r²SCAN run on Ti2TcFe (Fm-3m) finished: formation enthalpy = -0.37 eV atom⁻¹
r²SCAN run on double perovskite LiLa2IrO6 finished: formation enthalpy = -2.58 eV atom⁻¹
r2SCAN+D4 run on Cl4 H1 N1 (P-1) finished: formation enthalpy = 0.01 eV atom⁻¹
r²SCAN run on H6 Sr1 Y2 (P-3m1) finished: formation enthalpy = -0.71 eV atom⁻¹